When TiTa₄N₅ in P6₃/mmc (compare: mixture) is calculated with RPBE, the volume in RPBE is 10.78 Å³ per atom, the formation energy in RPBE is -1.046 eV per atom and the largest moment on an atom in RPBE is 0.00 μB.